Calculations on an ordered monolayer of the phosphonic acid C6H7O3P (R-PO(OH)2 → RPO3H* + ½ H2, R = phenyl) on bare (100)-oriented ZrN surface (4.77 molecules per nm², 2 per cell) with rev-vdW-DF2 yield an average number of bonds formed with the substrate of 2 per molecule and a mean bond length between adsorbate O and surface Zr of 2.19 Å.

With r2SCAN meta-GGA, we obtain for a F–Sn defect pair (FO–SnSi) in α-quartz SiO2 in P3_221 (charge 0, C1 symmetry, atom: the defect's F, with 1 Si as neighbours) an Einstein frequency along the stiffest axis (all other atoms fixed) of 720 cm⁻¹, an Einstein-oscillator wavenumber ν̃_E for one atom vibrating along its second-stiffest axis in an otherwise rigid lattice of 249 cm⁻¹ and a lowest vibrational wavenumber from the single-atom partial Hessian (all other atoms frozen) of 224 cm⁻¹.

Calculations on the O atom (of those within 4 Å) whose 1s level changes most at an O vacancy (charge 0) in amorphous InZnO_x (In/Zn = 1/1) with r²SCAN with half a core hole (remark: such values missed their lab check; a learned potential made the glass; some sites may ionize in a larger cell; some sites aren't minima in HSE06; some sites include a lasting rearrangement of the glass) yield a ⟨E_onset⟩ of the O K edge (mean of 25 sites, σ_abs = 0.25 Mb, broadening 1 eV, aligned to exp. ZnO peak) of 531.20 eV, an O K-edge XANES onset energy (minimum across 25 sites, 0.25 Mb cross-section criterion, 1 eV broadening, energy scale aligned with the measured ZnO peak) of 530.58 eV, a highest O K-edge XAS onset energy among 25 sites (at a cross section of 0.25 Mb, broadened by 1 eV, aligned to the experimental ZnO peak) of 532.02 eV, a 1σ spread in the O K-edge onset energy across 25 sites of 0.39 eV, an O K-edge XANES onset at 0.25 Mb (mean of the 10 sites with 2 In and 2 Zn nearest neighbours, broadened by 1 eV, energy scale aligned to the measured ZnO peak) of 531.10 eV and an O K-edge XANES onset at 0.25 Mb (mean of the 3 sites with 3 In and 1 Zn nearest neighbours, broadened by 1 eV, energy scale aligned to the measured ZnO peak) of 531.41 eV.

With r2SCAN meta-GGA, we obtain for an O atom (bonded to 4 In; 3.64 Å from the defect) at interstitial H (charge -1; as H on metal; nearest metals In at 1.9 Å, In at 2.0 Å, In at 2.3 Å, Ga at 3.2 Å and In at 3.3 Å) in amorphous InGaO_x (In/Ga = 2/1) (remark: such values missed their lab check; a learned potential made the glass; usually not the lowest form at this charge) a ¹⁷O QCC (C_Q) of -1.70 MHz and a η (EFG) of 0.44.

With harmonic transition-state theory on r²SCAN+rVV10//rev-vdW-DF2, we obtain for Rh(PF3)2* dissociation into Rh(PF3)* and PF3* on Rh(100) (remark: the same calculation in rev-vdW-DF2 missed its lab check on barriers; a ligand is bound by another atom than usual; an earlier saddle may be higher) a log10(k_1/s⁻¹), forward step, T = 200 °C of 9.9, a log10(k_1/s⁻¹), forward step, T = 300 °C of 10.3, a log10(k_1/s⁻¹), forward step, T = 400 °C of 10.7 and a log10 of the backward rate constant in site⁻¹ s⁻¹ at 300 °C and unit coverages of 9.9.

With HSE06 hybrid DFT, we obtain for a B dopant on an O site (BO) in cubic Sc2O3 (with the pure elements as reservoirs) (remark: not checked against measurements) a formation energy at the VBM for charge state +4 of -6.21 eV, a formation energy at the VBM for charge state +3 of -3.11 eV, a formation energy at the VBM for charge state +2 of 0.84 eV, a formation energy at the VBM for charge state 0 of 9.39 eV, a formation energy at the VBM for charge state -1 of 13.67 eV and a formation energy at the VBM for charge state -3 of 24.27 eV.

With HISS, we obtain for a Mn dopant on a Si site (MnSi) in sinoite (Si2N2O) (net spin 2 μB at charge +1 and 3 μB at charge 0) (remark: such values missed their lab check) a PL FWHM (0 K, electron capture, initial charge +1) of 0.63 eV.

Calculations on an N atom (bonded to H and 2 Si, and to Si of the surface) of intact adsorbed SiMe3(NHSiMe3) on clean β-Si3N4(0001) surface (coverage 0.67 per nm²) with r²SCAN on r²SCAN+rVV10 geometries (remark: the surface is metastable, as it has a lower form; at best metastable, as a reacted form is lower) yield an initial-state Bader charge of N (no core hole) of -2.00 e, a q_Bader(N) with the core hole (hole charge included) of -1.63 e and a Bader electrons gained by the adsorbate upon core-hole creation (overestimates the charge transfer) of 0.19.

With rev-vdW-DF2//r²SCAN+rVV10, we obtain for the reaction SiH2Cl* → SiHCl* + H* (decomposition of an adsorbed fragment; the group's H moves to a surface Ge atom that is two bonds from its site) at the two atoms of one dimer (Ge-SiH2Cl and Ge-Cl) on otherwise clean Si(001)-2×1, with its top layer of Ge (2.36 nm² cell) (remark: not checked against measurements; the reference surface relaxed to a lower form) a reaction energy (ΔE_rxn) of 1.12 eV and a reaction energy for forming the product at the most favorable site found of -0.12 eV.

Calculations on a C atom (in CH3; bonded to 3 H, and to Pt of the surface) of the adsorbed product of the step GaMe3 → GaMe2* + Me* on bare Pt(111) slab (coverage 0.94 per nm²) with RPBE ΔSCF on r²SCAN+rVV10 geometries (remark: not checked against measurements; the program warned about the relaxation's electronic state; the product may have lower forms) yield a work-function-corrected C 1s BE shift (adsorbate-free surface Φ added) relative to C coordinated to 3 H and one Ga in trimethylgallium (TMG) vapor of -1.01 eV.

With r2SCAN meta-GGA, we obtain for a Ga atom (bonded to 4 O at 1.82 to 1.92 Å) (the lower in coupling of 2 such) in amorphous phase of In-Ga-Zn-O with 1:2:1 cation stoichiometry (defect-free, quenched sample 6) (remark: such values missed their lab check; a learned potential made the glass; the sign means little, as η is near 1) a quadrupole interaction constant C_Q of the ⁷¹Ga nucleus of 11.5 MHz and a η (EFG) of 0.98.

Calculations on the reaction cyclo[C(CH2CH3)CH2CH2CH2CH]* → cyclo[C(CH2CH3)CH2CH2CHCH]* + H* on Ir(100) with rev-vdW-DF2 yield a d(C–H) at the transition state for the bond being cleaved of 1.49 Å, a ν_imag of the transition state (magnitude, slab frozen) of 773 cm⁻¹, a Bader charge on the adsorbate in the transition state (net) of -0.01 e and a ZPE difference between transition state and initial state of -0.12 eV.